Calculated properties

crystal, system, functional, shortest magnesium-rhodium distance [angstrom], QTAIM (Bader) atomic charge of the Mg solute [e], "grain boundary expansion relative to the clean boundary, measured along the boundary normal [angstrom]"
Mg at the Σ5 (210)[001] symmetric tilt grain boundary of Rh (fcc), "substituting for Rh, 1.24 solute atoms per nm²", DFT-r2SCAN, 2.82, 1.61, 0.03